Simulation summary

formula	space group	system	method	remark	result
a-InGaZnO4	-	Ga atom (bonded to 4 O; 3.15 Å from the defect) at interstitial H (charge +1; as a hydroxyl; nearest metals Zn at 2.5 Å, Zn at 2.5 Å, In at 2.6 Å, Zn at 2.7 Å and Ga at 3.1 Å)	r2SCAN	not checked against measurements; a learned potential made the glass; includes a lasting rearrangement of the glass; without the cell's charged background, about 0.2 eV higher per unit of positive charge; with the core hole its sign may differ	initial-state ΔBE(Ga 1s) vs. the Ga mean in the defect-free film -0.05 eV; ΔE_B(Ga 1s, initial state) with respect to the same site in the defect-free cell 0.00 eV
TaSi2	P6222	Pt migration by the interstitial mechanism	RPBE on r2SCAN geometries	not checked against measurements	activation energy for migration in the [100] direction 1.67 eV; 3D migration barrier 1.90 eV; solution energy at the highest saddle point, relative to bulk Pt 4.20 eV